DFT results

Within SCAN+rVV10, H4PbAsCl3 (R3, no. 146) is found to have a ΔHf of -0.54 eV per atom.